Computed values

Ce2SnSiO8 (space group I-4m2, No. 119)
functional: SevenNet-0 (machine-learned potential)
remark: without LO-TO splitting
top optical phonon: 821 cm⁻¹

RuCuAl (space group F-43m, No. 216), under biaxial strain of +3% in the (111) plane, other dimensions fixed
functional: DFT-PBE
remark: without LO-TO splitting
top optical phonon: 248 cm⁻¹

TiAl2 (space group Cmmm, No. 65), +2.4% axial strain along [100] at fixed cross-section
functional: MEAM (force field)
remark: without LO-TO splitting
top optical phonon: 358 cm⁻¹

TaW (space group Cmmm, No. 65), ε_[010] = -1.5%, uniaxial
functional: EAM (force field)
remark: without LO-TO splitting
top optical phonon: 197 cm⁻¹

NiSi2 (space group Fm-3m), +0.75% shear strain between [001] and [110]
functional: DFT (LDA)
remark: without LO-TO splitting
top optical phonon: 338 cm⁻¹

GeSnPCl (space group R3m, No. 160)
functional: DFT-PBEsol
remark: without LO-TO splitting
top optical phonon: 233 cm⁻¹

cubic perovskite NaSbO3
functional: DFT-r2SCAN
remark: without LO-TO splitting
top optical phonon: 775 cm⁻¹

Ba2TiSnO6 (space group Fm-3m, No. 225), at 8 GPa
functional: DFT-PBE
remark: without LO-TO splitting
top optical phonon: 773 cm⁻¹